First-principles data

reaction of adsorbed MoCl5 with adsorbed B to give adsorbed MoCl4 and adsorbed BCl on Mo(321) pre-covered with 16.2 B atoms per nm², lateral cell area: 1.11 nm²; rev-vdW-DF2 (remark: this method missed its lab check on clean surfaces' barriers; the search may have missed a lower arrangement of the layer; the clean surface was searched harder than the layer); E_TS(covered) − E_TS(clean), both relative to the gas phase: 2.42 eV
decomposition of TaI5* to TaI4* + I* over silicon-terminated TaSi2(10-12) with preadsorbed tantalum (17.7 atoms/nm²), lateral cell area: 1.53 nm²; optB88-vdW//rev-vdW-DF2 (remark: the same calculation in rev-vdW-DF2 missed its lab check on clean surfaces' barriers; the layer has a lower arrangement that the search missed; the surface itself rearranges; the clean surface was searched harder than the layer; only an estimate, as no saddle converged; a reactant or product has no intact minimum; the clean surface's value is doubtful); E_TS(covered) − E_TS(clean), both relative to the gas phase: -5.34 eV
reaction Ru(CH2CHCH2)2(cod)* → Ru(CH2CHCH2)2* + cod* on Ru(0001) precovered with 7.5 CO per nm², 1.59 nm² cell, cod: 1,5-cyclooctadiene; RPBE//rev-vdW-DF2 (remark: only an estimate, as no saddle converged; the clean surface's value is doubtful); E_TS(covered) − E_TS(clean), both relative to the gas phase: 2.40 eV
reaction CH3CH(CH3)OH* → CH3CH(CH3)O* + H* on Rh(111) precovered with 1.3 hfac per nm², 1.57 nm² cell, hfac: hexafluoroacetylacetonate; r²SCAN+rVV10//rev-vdW-DF2 (remark: the same calculation in rev-vdW-DF2 missed its lab check on clean surfaces' barriers; the barrier may be too high, as the path starts above the reactants' lowest state; the slab's lower magnetic state isn't used; the clean surface's cell may differ in width); E_TS(covered) − E_TS(clean), both relative to the gas phase: -0.15 eV
SiH2Cl2* → SiH2Cl* + Cl* elementary reaction on Si-terminated CoSi2 ((111) facet) with 3.4 ethylcyclopentadienyl groups per nm² preadsorbed, lateral cell area: 1.49 nm²; RPBE//rev-vdW-DF2 (remark: the layer has a lower arrangement that the search missed; the clean surface was searched harder than the layer; only an estimate, as no saddle converged; the clean surface's cell may differ in width); E_TS(covered) − E_TS(clean), both relative to the gas phase: 1.67 eV
the reaction Ti(N(CH3)2)3(Cp)* → Ti(cyclo[CCHCHCHCH])(N(CH3)2)3* + H* on Si-terminated C54-TiSi2(111) precovered with 7.7 CH3 per nm², 1.82 nm² cell; rev-vdW-DF2 (remark: this method missed its lab check on clean surfaces' barriers; the barrier may be too high, as the path starts above the reactants' lowest state; the surface itself rearranges; the layer rearranges into a higher form than its reference, and a lower one may exist; the clean surface was searched harder than the layer; it binds differently on the clean surface); E_TS(covered) − E_TS(clean), both relative to the gas phase: 2.39 eV
dissociation of adsorbed SiCl4 into adsorbed SiCl3 and adsorbed Cl on the Si-terminated (011) surface of PtSi (b < a < c setting) precovered with 10.1 Pt per nm², lateral cell area: 1.58 nm²; RPBE//rev-vdW-DF2 (remark: it binds differently on the clean surface); E_TS(covered) − E_TS(clean), both relative to the gas phase: -0.31 eV
CO2* → CO* + O* over Ir(211) with a CO precoverage of 9.1 per nm², lateral cell area: 1.09 nm²; optB88-vdW//rev-vdW-DF2 (remark: the same calculation in rev-vdW-DF2 missed its lab check on clean surfaces' barriers; it binds differently on the clean surface); E_TS(covered) − E_TS(clean), both relative to the gas phase: 1.09 eV
the reaction Ni(Me-amd)2* → Ni(Me-amd)* + Me-amd* on Al/Ni-terminated NiAl(110) precovered with 21.9 Ni per nm², 1.64 nm² cell, Me-amd: N,N'-dimethylacetamidinate; r²SCAN+rVV10//rev-vdW-DF2 (remark: the same calculation in rev-vdW-DF2 missed its lab check on clean surfaces' barriers; may include the slab's own magnetism; DFT didn't follow the whole path; it binds differently on the clean surface); E_TS(covered) − E_TS(clean), both relative to the gas phase: -1.81 eV